Task: estimate the r2SCAN result for Sc substituting for Si at the 90° Si-core basal Shockley partial in CSi (P63mc) (4H polytype, Burgers vector 1/3⟨1-100⟩, line along ⟨11-20⟩, glide plane (0001), core structure: glide set, with the single-period reconstruction, one defect per 12.3 Å of line) (remark: this method missed its lab check in Si; the clean core has a lower form, which was corrected for).
Answer: defect–dislocation interaction energy, attraction counted as positive, Fermi energy 0.51 eV above the valence band edge 2.64 eV and defect–dislocation interaction energy, attraction counted as positive, Fermi energy 2.07 eV above the valence band edge 1.26 eV